DFT results

DFT (r2SCAN) run on Ni vacancy on Ni/Si-terminated δ-Ni2Si(001), most stable termination, unreconstructed (remark: not checked against measurements; a lower form of the defect may exist; this ideal face wouldn't be stable in equilibrium) finished: hop-rate prefactor along [010] (Vineyard, harmonic approximation) = 1.3 THz, TS imaginary frequency, magnitude, [010] direction = 0.8 THz
PBE0-D3(BJ) run on gaseous PCl2(SH) finished: shortest P-Cl bond length (center to ligand) = 2.051 Å, largest P-Cl separation between central P and a ligand Cl = 2.065 Å, P-S bond distance, center to ligand = 2.108 Å, intrinsic atomic orbital charge on the central P = 0.60 e, atoms-in-molecules (AIM) charge of the central P atom = 1.40 e